DFT results

Cd7HgBe8Si16As32 (space group I-4, No. 82)
functional: r2SCANh
net magnetic moment μ: 0.00 μB/atom

Ca2MgCu2 (space group C2/c)
functional: r2SCAN+rVV10
net magnetic moment μ: 0.00 μB/atom

SrSn (space group Cmcm)
functional: r2SCAN+rVV10
net magnetic moment μ: 0.00 μB/atom

Bi2BaO6 (space group P-31m, No. 162)
functional: r2SCANh
net magnetic moment μ: 0.00 μB/atom

M-TaNdO4
functional: HSE06 hybrid DFT
remark: 4f moments left out
net magnetic moment μ: 0.00 μB/atom

PtSr4O6 (space group R-3c, No. 167)
functional: r2SCAN+rVV10
net magnetic moment μ: 0.00 μB/atom

Be15MgSe8S8 (space group Fmm2, No. 42)
functional: r2SCANh
net magnetic moment μ: 0.00 μB/atom

AlCu8Si2 (space group Immm, No. 71)
functional: r2SCAN meta-GGA
net magnetic moment μ: 0.00 μB/atom

Lu2Te4O11 (space group C2/c)
functional: r2SCAN meta-GGA
net magnetic moment μ: 0.00 μB/atom

Nb5N6 (space group P63/mcm, No. 193)
functional: DFT (PBEsol)
net magnetic moment μ: 0.00 μB/atom

SrOHI (space group Pnma, No. 62)
functional: r2SCAN meta-GGA
net magnetic moment μ: 0.00 μB/atom

UMg3N4 (space group P2/c, No. 13)
functional: HSE06 hybrid DFT
net magnetic moment μ: 0.00 μB/atom